DFT results

m-HfO₂, Nb_{Hf}-Si_{Hf} pair, charge -1, spin 1, about C1 symmetry, nucleus: Nb with 7 O at 2.10 to 2.31 Å, part of the defect and with the most spin by DD-PBE0 on HSE06 geometries (remark: transition-metal guests' couplings missed their lab check; the orbital term is left out, and may be large) => anisotropic hyperfine constant b of ⁹³Nb (A∥ = a + 2b) -22.5 MHz